{"compound": "monoclinic ReMoW2Te8", "space_group": "Pm", "system": "at 6 GPa", "method": "PBE+D3(BJ)", "longest distance from Re to its first shell of neighbours [Å]": 2.866, "change in volume [%]": -8.987}
{"compound": "MoReS2Te2", "space_group": "Imm2", "system": "-1% biaxial strain in the (010) plane", "method": "r2SCAN meta-GGA", "longest distance from Re to its first shell of neighbours [Å]": 2.353, "strain normal to the (010) plane [%]": 0.876}
{"compound": "orthorhombic ReMo3S8", "space_group": "Pmm2", "system": "+0.8% biaxial strain in the (010) plane", "method": "r2SCAN+D3(BJ)", "longest distance from Re to its first shell of neighbours [Å]": 2.401, "strain normal to the (010) plane [%]": -0.391}
{"compound": "orthorhombic Re3B", "space_group": "Cmcm", "system": "at 10 GPa", "method": "r2SCAN meta-GGA", "longest distance from Re to its first shell of neighbours [Å]": 2.227, "change in volume [%]": -2.363}